Calculated properties

germanium monophosphide (space group R-3m, rhombohedral), 2D sheet, 1 monolayer
functional: HSE06+D3(BJ)
electron affinity: 4.19 eV

Sc2SbTe (space group P4/mmm, tetragonal), point defect S(Te), 1 out of 8
functional: DFT (PBEsol)
remark: doubtful
density of states within about 0.4 eV of the Fermi level: 0.454 states/eV per atom

W2C, (11-20) film, about 10 Å thick, with V for the outermost W
functional: DFT (PBEsol)
density of states within about 0.2 eV of the Fermi level: 0.659 states/eV per atom
spin polarisation near the Fermi level: 10.14 %
largest spin moment on one atom: 0.704 μB

AuAgIn (space group P4/nmm)
functional: r2SCAN meta-GGA
formation energy: -0.11 eV/atom

InGaB2As3Sb (space group P1, triclinic)
functional: r2SCAN meta-GGA
formation energy: 0.06 eV/atom

Y2IrNi (space group Fm-3m, cubic)
functional: mBEEF
remark: doubtful: it includes the strain energy of another functional's geometry
formation energy: -0.62 eV/atom

YNb2Ru3(110) (space group P4/mmm, tetragonal), 4.4 Å thick
functional: HSE06 hybrid DFT
work function: 3.95 eV

CsVSSe2(010) (space group P-1, triclinic), 19.7 Å thick
functional: r2SCAN+rVV10
largest spin moment on one atom: 1.445 μB